We ran rSCAN on GaIn4PAs4 in I4mm and found that its theoretical band gap is 0.00 eV.
When Ba2ZrVS6 in P-3m1 (on the lattice of Sr2ZrVS6) is calculated with optB86b-vdW, the DOS within ~0.2 eV of E_F is 0.370 states/eV per atom, the spin polarization ratio near the Fermi energy is 51.59 % and the largest local magnetic moment (spin contribution) is 0.463 μB.
When NbY in R-3m is calculated with DFT (PBE), the density of states at the Fermi level is 1.302 states/eV per atom, the Fermi velocity averaged over the Fermi surface is 4.496 10⁵ m/s and the energy difference ΔE with respect to the P-6m2 phase is 7.80 meV per atom.
We ran PET-MAD-S 1.6 (machine-learned potential) on Bi2Sn2Li3 in C2/m and found that its VRH shear modulus G is 5.60 GPa and its modulus of elasticity (Hill average) is 14.24 GPa.
We ran PBE0 on PbSi3C4 in Pmm2 (same cell size and shape as SnSi3C4) and found that its theoretical band gap is 2.21 eV.
When Al3Sc5N8 in P3m1 is calculated with PET-MAD-S 1.6 (machine-learned potential), the Debye temperature (elastic) is 685.1 K.
When Al2O3 (aluminium oxide) in R3m is calculated with DFT (PBEsol), the formation energy from the elements is -3.04 eV atom⁻¹. Experiment gives Al2O3 (corundum (α), R-3c) a formation enthalpy of -399.09 kcal/mol, or -3.4612 eV/atom (298 K).
When NbZr3C4 in R-3m (under biaxial strain of -2% in the (0001) plane) is calculated with DFT (PBEsol), the DOS within ~0.2 eV of E_F is 0.268 states/eV per atom, the E_strain is 17.23 meV per atom and the average in-plane stress (tensile positive) is -11.38 GPa.